First-principles data

* Hf3Cu4Si4 (C2/m), In substituting for Si (3-fold site), 1 in 12: hybrid DFT (HSE06) substitutional energy 1.60 eV
* Pd3Pt2Ag3 (Amm2): EAM (force field) polycrystalline transverse sound velocity 1.854 km s⁻¹, Debye temperature ΘD from the average sound velocity 250.8 K
* LiMnF4 (P21/c), (110) slab, 8.5-Å-thick slab: DFT (PBEsol) highest spin magnetic moment among all atomic sites 3.351 Bohr magnetons
* Ta7NbPb (Imm2): DFT (r2SCAN) (remark: doubtful: the cells may differ in a second way, such as a distortion that only some of them made, so their differences needn't come from the stated change) a 3.437 angstrom, lattice parameter b 10.24 angstrom, unit-cell edge length c 9.569 angstrom
* InSiTe3, neutral Te-site vacancy (VTe) in a sheet, 30-atom supercell: DFT (r2SCAN) (remark: doubtful) ionization potential (IP) 5.37 eV
* Mn3Au4 (I4/mmm): DFT (PBEsol) (remark: not the ground state) volume 15.7 Å³ per atom
* 2H-YCuO2 (P63/mmc), Si substituting for Cu, 12.5% Si: EV93 total spin moment per cell 0.999 Bohr magnetons, highest spin magnetic moment among all atomic sites 0.104 Bohr magnetons
* UBi2O6 (P-3m1): hybrid DFT (HSE06) calculated widest gap in the density of states around EF 2.919 eV, calculated HOMO-LUMO gap 2.919 eV
* L12 CrPt3 (Pm-3m), In dopant on a Cr site (InCr), substituted fraction x = 1/8: EV93 electronic density of states near the Fermi level (within about 0.4 eV) 1.108 states/eV per atom, spin polarization ratio near the Fermi energy 52.76 %, highest spin magnetic moment among all atomic sites 2.908 Bohr magnetons
* SrAg2Al5 (Immm), Li dopant on an Ag site (LiAg), substituted fraction x = 1/8: DFT (r2SCAN) a 4.167 angstrom, lattice parameter b 7.505 angstrom, unit-cell edge length c 10.11 angstrom, average distance from the dopant site to its 7 nearest neighbors 2.642 angstrom, atomic volume change ΔΩ/Ω0 -0.294 %
* GaSBr (Pmn21), sheet, 2 layers: PBEsol+D3(BJ) ionization potential (IP) 6.56 eV
* FrRb4H5 (Immm), Cl dopant on a H site (ClH) (site 1 of 3), substituted fraction x = 1/15: hybrid DFT (HSE06) a 4.344 angstrom, lattice parameter b 6.278 angstrom, unit-cell edge length c 21.90 angstrom, average distance from the dopant site to its 6 nearest neighbors 3.291 angstrom, atomic volume change ΔΩ/Ω0 3.319 %
* ZrSnS4 (Cm): r2SCAN+D3(BJ) volume 23.2 Å³ per atom
* CaZnO2 (Pnma): rigid-ion Morse (force field) modulus of rigidity (Hill average) 65.42 GPa, VRH Young's modulus 166.8 GPa, highest zone-center phonon frequency of the computed cell 724.0 cm-1, isotropic Poisson ratio (VRH) 0.275, speed of sound (longitudinal, polycrystalline) 6.547 km s⁻¹, polycrystalline transverse sound velocity 3.647 km s⁻¹
* Ti2VAu (P4/mmm), Pt substituting for Au, 1 in 8: r2SCAN+rVV10 electronic density of states near the Fermi level (within about 0.4 eV) 1.073 states/eV per atom
* BaGaP2O8 (P-3), Ge dopant on a P site (GeP), substituted fraction x = 1/6: DFT (r2SCAN) a 5.013 angstrom, unit-cell edge length c 7.453 angstrom, average distance from the dopant site to its 4 nearest neighbors 1.743 angstrom, atomic volume change ΔΩ/Ω0 2.031 %
* Ag2AlBO4 (I-4), (100) slab, 4.8-Å-thick slab: DFT (PBEsol) surface energy per unit area 1.18 J m⁻²
* Cd3Zn2S2Te3 (Cm), neutral H interstitial (H_{i}), 30-atom supercell: mBEEF (remark: doubtful: the moment doesn't fit the electron count, so bands are partly filled on this k-mesh) total spin moment per cell 0.779 Bohr magnetons, highest spin magnetic moment among all atomic sites 0.180 Bohr magnetons
* VIr3 (Pm-3m): SOGGA electronic density of states near the Fermi level (within about 0.4 eV) 0.645 states/eV per atom
* rock salt zirconium nitride (Fm-3m): AM05 electronic density of states near the Fermi level (within about 0.4 eV) 0.314 states/eV per atom
* KNaTl2Cl8 (I-4): DFT (r2SCAN) volume 28.5 Å³ per atom
* HfSn2S2Te3Se (Cm): DFT-LDA calculated band gap 0.00 eV
* FrKCl2 (R-3m), (11-20) surface, 4.7 Å film: PBEsol+SOC ionization potential (IP) 5.88 eV
* FeNb2O6 (C2/m), (001) surface, 11.9 Å film: LDA+U highest spin magnetic moment among all atomic sites 3.686 Bohr magnetons